DFT results

1. AsGa, titanium substituting for gallium, charge 0, spin 1/2, about D2d symmetry, nucleus: As with 4 Ga at 2.45 to 2.46 Å, 6.18 Å from the atom with the most spin, mean of 4 alike: PBEsol on HSE06 geometries (remark: a mean over unlike nuclei or directions; another electronic state than HSE06's) eQV_zz/h at the ⁷⁵As nucleus 0.51 MHz, spin density integrated over the atom's Voronoi cell 0.001 electrons